Calculated properties

formula; symmetry; case; method; result; experimental value
InPS3; Cmc21; -; r²SCAN+D3(BJ); lowest optical phonon at the zone centre (negative if imaginary) -175.9 cm⁻¹; -
MgCdZnO3; P-3m1; -3% uniaxial strain along [0001], other dimensions held; r²SCAN; "lowest optical phonon at the zone centre (negative if imaginary) 67.30 cm⁻¹; mean electronic relative permittivity 4.364; long-wavelength refractive index (mean over directions) 2.089"; -
TiNbZn2; P4/mmm; +2% uniaxial strain along [100]; PET-MAD-S 1.6 (machine-learned potential); lowest optical phonon at the zone centre (negative if imaginary) 153.5 cm⁻¹; -
ScGeTe3; P-31m; -; r²SCAN+D3(BJ); lowest optical phonon at the zone centre (negative if imaginary) 56.23 cm⁻¹; -
Cu₄PdSb; F-43m; at a pressure of 8 GPa; r²SCAN; lowest optical phonon at the zone centre (negative if imaginary) 50.72 cm⁻¹; -
Cr₂Ba₃S₆; I4/mmm; -; PET-OMat-S (machine-learned potential); lowest optical phonon at the zone centre (negative if imaginary) 40.02 cm⁻¹; -
rutile VO2; P42/mnm; at 4.5 GPa; MACE-MPA-0 (machine-learned potential); lowest optical phonon at the zone centre (negative if imaginary) 109.9 cm⁻¹; -
tin disulfide; R-3m; +4.5% strain applied along the [1-100] axis; rVV10; lowest optical phonon at the zone centre (negative if imaginary) 25.32 cm⁻¹; -
In₂La₄CaSrN₂; I4/mmm; [110] axis strained by +3.6%, remaining dimensions unchanged; r²SCAN; lowest optical phonon at the zone centre (negative if imaginary) -121.5 cm⁻¹; -
yttrium sulfide; Fddd; -; r²SCAN; "lowest optical phonon at the zone centre (negative if imaginary) 53.21 cm⁻¹; mean electronic relative permittivity 5.358; long-wavelength refractive index (mean over directions) 2.315"; Y2S3 (P21/m): refractive index = 2.61 (at 589 nm)
CsKSeS; P3m1; -; GGA-PBEsol; "lowest optical phonon at the zone centre (negative if imaginary) 68.00 cm⁻¹; mean electronic relative permittivity 3.501; mean lattice thermal conductivity at 300 K 0.721 W/(m K); lattice thermal conductivity across the c axis at 300 K 0.768 W/(m K); lattice thermal conductivity along the c axis at 300 K 0.626 W/(m K); mean lattice thermal conductivity at 300 K with a single isotope of each element 0.721 W/(m K)"; -
Sr₄AsBiO; I4mm; -; PET-MAD-S 1.6 (machine-learned potential); "lowest optical phonon at the zone centre (negative if imaginary) 62.61 cm⁻¹; mean lattice thermal conductivity at 300 K 1.821 W/(m K); lattice thermal conductivity across the c axis at 300 K 2.033 W/(m K); lattice thermal conductivity along the c axis at 300 K 1.397 W/(m K); mean lattice thermal conductivity at 300 K with a single isotope of each element 1.825 W/(m K)"; -
SrO3; Aea2; +3% shear strain between [100] and [010]; r²SCAN; "lowest optical phonon at the zone centre (negative if imaginary) 62.99 cm⁻¹; mean electronic relative permittivity 2.858; long-wavelength refractive index (mean over directions) 1.691"; -
Pd₃Na₂O₄; Immm; -1% strain applied along the [001] axis; r²SCAN; lowest optical phonon at the zone centre (negative if imaginary) 78.41 cm⁻¹; -
Co₂IrTi; P4/mmm; -; PET-OMat-S (machine-learned potential); lowest optical phonon at the zone centre (negative if imaginary) 161.8 cm⁻¹; -
Sc2HfAg; P4/mmm; -; r²SCAN; lowest optical phonon at the zone centre (negative if imaginary) 89.28 cm⁻¹; -